1. surface reaction C2H4_ads → CH2CH_ads + H_ads on CoSi2(110), Co/Si termination: harmonic transition-state theory on optB88-vdW//rev-vdW-DF2 (remark: the same calculation in rev-vdW-DF2 missed its lab check on barriers) log10 of the forward rate constant in s⁻¹ (200 °C) 0.1, log10 of the forward rate constant in s⁻¹ (300 °C) 2.3, log10 of the forward rate constant in s⁻¹ (400 °C) 3.9, log10 of the backward rate constant in s⁻¹ (300 °C, per site at unit coverages) 5.1, log10 of the reaction probability per collision from the gas (300 °C) -2.2
2. reaction Cu(CH3C(O)CHC(CH2)O)(acac)* → Cu(acac)* + CH3C(O)CHC(CH2)O* on Al-terminated θ-CuAl2(001), acac: acetylacetonate: harmonic transition-state theory on rev-vdW-DF2 (remark: this method missed its lab check on barriers; the surface itself rearranges; a bond is so stretched that an adsorbate may be little more than its pieces) log10 of the forward rate constant in s⁻¹ (200 °C) 8.0, log10 of the forward rate constant in s⁻¹ (300 °C) 8.8, log10 of the forward rate constant in s⁻¹ (400 °C) 9.4
3. elementary step MoO2* + * → MoO* + O* on Mo(111): harmonic transition-state theory on optB88-vdW//rev-vdW-DF2 (remark: the same calculation in rev-vdW-DF2 missed its lab check on barriers) log10 of the forward rate constant in s⁻¹ (200 °C) 1.4, log10 of the forward rate constant in s⁻¹ (300 °C) 3.5, log10 of the forward rate constant in s⁻¹ (400 °C) 4.9, log10 of the backward rate constant in s⁻¹ (300 °C, per site at unit coverages) 7.3
4. the reaction CHCHCHCCH* → CHCHCH* + CHC* on Hf/N-terminated HfN(100): harmonic transition-state theory on r2SCAN+rVV10//rev-vdW-DF2 (remark: the same calculation in rev-vdW-DF2 missed its lab check on barriers; the program warned about an electronic state) log10 of the forward rate constant in s⁻¹ (200 °C) 6.2, log10 of the forward rate constant in s⁻¹ (300 °C) 7.2, log10 of the forward rate constant in s⁻¹ (400 °C) 8.0, log10 of the backward rate constant in s⁻¹ (300 °C, per site at unit coverages) 7.7
5. elementary step AlClI2* + * → AlI2* + Cl* on Al3Ta(110) with Al termination: harmonic transition-state theory on r2SCAN+rVV10//rev-vdW-DF2 (remark: the same calculation in rev-vdW-DF2 missed its lab check on barriers; no saddle was found on the path) log10 of the forward rate constant in s⁻¹ (200 °C) 8.6, log10 of the forward rate constant in s⁻¹ (300 °C) 9.5, log10 of the forward rate constant in s⁻¹ (400 °C) 10.2, log10 of the backward rate constant in s⁻¹ (300 °C, per site at unit coverages) 13.1, log10 of the reaction probability per collision from the gas (300 °C) 0.0
6. SiHF(ads) → SiF(ads) + H(ads) on hexagonal MoSi2(10-11) (Si termination): harmonic transition-state theory on RPBE//rev-vdW-DF2 (remark: an earlier saddle may be higher; no saddle was found on the path) log10 of the forward rate constant in s⁻¹ (200 °C) 12.1, log10 of the forward rate constant in s⁻¹ (300 °C) 12.3, log10 of the forward rate constant in s⁻¹ (400 °C) 12.5, log10 of the backward rate constant in s⁻¹ (300 °C, per site at unit coverages) 8.7
7. the reaction CCHCCHO* → CCHCCO* + H* on Ru(10-11): harmonic transition-state theory on RPBE//rev-vdW-DF2 log10 of the forward rate constant in s⁻¹ (200 °C) 8.3, log10 of the forward rate constant in s⁻¹ (300 °C) 9.1, log10 of the forward rate constant in s⁻¹ (400 °C) 9.7, log10 of the backward rate constant in s⁻¹ (300 °C, per site at unit coverages) 6.3
8. scission of CHC* into C2* and H* on the (011) face of IrSi terminated by Si (axes b < a < c): harmonic transition-state theory on optB88-vdW//rev-vdW-DF2 (remark: the same calculation in rev-vdW-DF2 missed its lab check on barriers) log10 of the forward rate constant in s⁻¹ (200 °C) -4.3, log10 of the forward rate constant in s⁻¹ (300 °C) -1.2, log10 of the forward rate constant in s⁻¹ (400 °C) 1.0, log10 of the backward rate constant in s⁻¹ (300 °C, per site at unit coverages) 3.5
9. Ir(CH2CHCH)(ads) → Ir(ads) + CH2CHCH(ads) on Ir(211): harmonic transition-state theory on RPBE//rev-vdW-DF2 log10 of the forward rate constant in s⁻¹ (200 °C) 4.7, log10 of the forward rate constant in s⁻¹ (300 °C) 6.1, log10 of the forward rate constant in s⁻¹ (400 °C) 7.2, log10 of the backward rate constant in s⁻¹ (300 °C, per site at unit coverages) 7.5
10. surface reaction Si3H8_ads → SiH3SiH2SiH2_ads + H_ads on CoSi(100), Co/Si termination: harmonic transition-state theory on r2SCAN+rVV10//rev-vdW-DF2 (remark: the same calculation in rev-vdW-DF2 missed its lab check on barriers; an adsorbate has partly split; it probably has a faster way to split; no saddle was found on the path; the slab's lower magnetic state isn't used) log10 of the forward rate constant in s⁻¹ (200 °C) 10.2, log10 of the forward rate constant in s⁻¹ (300 °C) 10.9, log10 of the forward rate constant in s⁻¹ (400 °C) 11.4, log10 of the backward rate constant in s⁻¹ (300 °C, per site at unit coverages) 7.5
11. CH3OH* dissociation to CH2OH* + H* on CO/Rh(111) with 9.9 CO species/nm², simulation cell of 1.01 nm² in the surface plane: harmonic transition-state theory on r2SCAN+rVV10//rev-vdW-DF2 (remark: the same calculation in rev-vdW-DF2 missed its lab check on clean surfaces' barriers; the barrier may be too high, as the path starts above the reactants' lowest state; the slab's lower magnetic state isn't used) log10 of the forward rate constant in s⁻¹ (200 °C) 3.6, log10 of the forward rate constant in s⁻¹ (300 °C) 5.3, log10 of the forward rate constant in s⁻¹ (400 °C) 6.5, log10 of the backward rate constant in s⁻¹ (300 °C, per site at unit coverages) 9.5
12. Al(N(CH3)2)Cl2* → Al(N(CH3)2)Cl* + Cl* on the Al/Ir-terminated IrAl(110) surface: harmonic transition-state theory on rev-vdW-DF2 (remark: this method missed its lab check on barriers) log10 of the forward rate constant in s⁻¹ (200 °C) 10.0, log10 of the forward rate constant in s⁻¹ (300 °C) 10.5, log10 of the forward rate constant in s⁻¹ (400 °C) 10.9, log10 of the backward rate constant in s⁻¹ (300 °C, per site at unit coverages) 9.8, log10 of the reaction probability per collision from the gas (300 °C) 0.0
13. dissociation of Ta(CH3)2(NH2)Cl2* into Ta(CH3)2(NH)Cl2* and H* on N-terminated ε-TaN(10-11): harmonic transition-state theory on RPBE//rev-vdW-DF2 (remark: a reactant or product has no intact minimum) log10 of the forward rate constant in s⁻¹ (200 °C) 2.1, log10 of the forward rate constant in s⁻¹ (300 °C) 4.2, log10 of the forward rate constant in s⁻¹ (400 °C) 5.7
14. surface reaction SiHOC(CH3)(CHC(CH3)(O))(ads) → acac(ads) + SiH(ads) on CsCl-type RuSi(110) with Ru/Si termination, acac: acetylacetonate: harmonic transition-state theory on optB88-vdW//rev-vdW-DF2 (remark: the same calculation in rev-vdW-DF2 missed its lab check on barriers; close to its periodic image, so may depend on the cell's size) log10 of the forward rate constant in s⁻¹ (200 °C) 4.4, log10 of the forward rate constant in s⁻¹ (300 °C) 5.8, log10 of the forward rate constant in s⁻¹ (400 °C) 6.9, log10 of the backward rate constant in s⁻¹ (300 °C, per site at unit coverages) 10.2
15. reaction Al(CH3CH(CH2)CH3)(EtCp)* → Al(CH3CH(CH2)CH3)* + (EtCp)* on Al-terminated RuAl(100): harmonic transition-state theory on rev-vdW-DF2 (remark: this method missed its lab check on barriers) log10 of the forward rate constant in s⁻¹ (200 °C) 3.7, log10 of the forward rate constant in s⁻¹ (300 °C) 5.4, log10 of the forward rate constant in s⁻¹ (400 °C) 6.6, log10 of the backward rate constant in s⁻¹ (300 °C, per site at unit coverages) 7.0
16. the reaction Pt(MeCp)(CH2)(CH3)2* → Pt(MeCp)(CH3)2* + CH2* on Pt(111): harmonic transition-state theory on RPBE//rev-vdW-DF2 log10 of the forward rate constant in s⁻¹ (200 °C) 10.2, log10 of the forward rate constant in s⁻¹ (300 °C) 10.7, log10 of the forward rate constant in s⁻¹ (400 °C) 11.0, log10 of the backward rate constant in s⁻¹ (300 °C, per site at unit coverages) 5.6
17. the reaction CH3N(CH)CHCHN(CH2)CH2* → CH3N(C)CHCHN(CH2)CH2* + H* on Ni-terminated δ-Ni2Si(100) (axes b < a < c): harmonic transition-state theory on rev-vdW-DF2 (remark: this method missed its lab check on barriers) log10 of the forward rate constant in s⁻¹ (200 °C) 5.0, log10 of the forward rate constant in s⁻¹ (300 °C) 6.5, log10 of the forward rate constant in s⁻¹ (400 °C) 7.5, log10 of the backward rate constant in s⁻¹ (300 °C, per site at unit coverages) 8.4
18. elementary step BH2* + * → BH* + H* on W(110): harmonic transition-state theory on optB88-vdW//rev-vdW-DF2 (remark: the same calculation in rev-vdW-DF2 missed its lab check on barriers) log10 of the forward rate constant in s⁻¹ (200 °C) 9.5, log10 of the forward rate constant in s⁻¹ (300 °C) 10.1, log10 of the forward rate constant in s⁻¹ (400 °C) 10.5, log10 of the backward rate constant in s⁻¹ (300 °C, per site at unit coverages) 9.5
19. elementary step CHCHCHC* + * → CCHCHC* + H* on NbSi2(10-12) with Si termination: harmonic transition-state theory on rev-vdW-DF2 (remark: this method missed its lab check on barriers) log10 of the forward rate constant in s⁻¹ (200 °C) 5.7, log10 of the forward rate constant in s⁻¹ (300 °C) 7.0, log10 of the forward rate constant in s⁻¹ (400 °C) 7.9, log10 of the backward rate constant in s⁻¹ (300 °C, per site at unit coverages) 6.9
20. reaction Ti(CH3)2Cp2* → Ti(CH3)2(Cp)* + (Cp)* on Al-terminated Al3Ti(110): harmonic transition-state theory on r2SCAN+rVV10//rev-vdW-DF2 (remark: the same calculation in rev-vdW-DF2 missed its lab check on barriers; may include the slab's own magnetism; it probably has a faster way to split; only an estimate, as no saddle converged) log10 of the forward rate constant in s⁻¹ (200 °C) -4.6, log10 of the forward rate constant in s⁻¹ (300 °C) -1.2, log10 of the forward rate constant in s⁻¹ (400 °C) 1.2, log10 of the backward rate constant in s⁻¹ (300 °C, per site at unit coverages) -6.2, log10 of the reaction probability per collision from the gas (300 °C) -13.0
21. the reaction C2* → 2 C* on Al-terminated γ-TiAl(110): harmonic transition-state theory on RPBE//rev-vdW-DF2 (remark: the saddle has no imaginary mode on a rigid slab; the surface itself rearranges; the barrier may be too low, as DFT didn't follow the whole path) log10 of the forward rate constant in s⁻¹ (200 °C) 2.9, log10 of the forward rate constant in s⁻¹ (300 °C) 4.6, log10 of the forward rate constant in s⁻¹ (400 °C) 5.8, log10 of the backward rate constant in s⁻¹ (300 °C, per site at unit coverages) 2.2
22. Al(N(CH3)2)2* → Al(N(CH3)2)* + N(CH3)2* on the Al/Ni-terminated NiAl(110) surface: harmonic transition-state theory on RPBE//rev-vdW-DF2 log10 of the forward rate constant in s⁻¹ (200 °C) 4.3, log10 of the forward rate constant in s⁻¹ (300 °C) 5.9, log10 of the forward rate constant in s⁻¹ (400 °C) 7.1, log10 of the backward rate constant in s⁻¹ (300 °C, per site at unit coverages) 9.0
23. bond scission of adsorbed CCHCHCCHC that gives CCHCHC* and CHC* on Si-terminated C54-type TiSi2(111): harmonic transition-state theory on r2SCAN+rVV10//rev-vdW-DF2 (remark: the same calculation in rev-vdW-DF2 missed its lab check on barriers; the surface itself rearranges) log10 of the forward rate constant in s⁻¹ (200 °C) -8.2, log10 of the forward rate constant in s⁻¹ (300 °C) -4.4, log10 of the forward rate constant in s⁻¹ (400 °C) -1.7, log10 of the backward rate constant in s⁻¹ (300 °C, per site at unit coverages) 2.1
24. splitting of SiClCH3* into co-products CH3* and SiCl* on the (111) face of copper: harmonic transition-state theory on RPBE//rev-vdW-DF2 log10 of the forward rate constant in s⁻¹ (200 °C) -1.6, log10 of the forward rate constant in s⁻¹ (300 °C) 0.8, log10 of the forward rate constant in s⁻¹ (400 °C) 2.5, log10 of the backward rate constant in s⁻¹ (300 °C, per site at unit coverages) 9.4
25. NHN* dissociation into NH* and N* on the N/Ti-terminated TiN(100) surface: harmonic transition-state theory on rev-vdW-DF2 (remark: this method missed its lab check on barriers; a much lower path may exist) log10 of the forward rate constant in s⁻¹ (200 °C) -6.3, log10 of the forward rate constant in s⁻¹ (300 °C) -2.9, log10 of the forward rate constant in s⁻¹ (400 °C) -0.5, log10 of the backward rate constant in s⁻¹ (300 °C, per site at unit coverages) 1.5
26. reaction N2* → 2 N* on Mo/N-terminated β-Mo2N(001): harmonic transition-state theory on RPBE//rev-vdW-DF2 (remark: the barrier may be too low, as DFT didn't follow the whole path) log10 of the forward rate constant in s⁻¹ (200 °C) -1.7, log10 of the forward rate constant in s⁻¹ (300 °C) 0.9, log10 of the forward rate constant in s⁻¹ (400 °C) 2.8, log10 of the backward rate constant in s⁻¹ (300 °C, per site at unit coverages) -9.4, log10 of the reaction probability per collision from the gas (300 °C) -11.4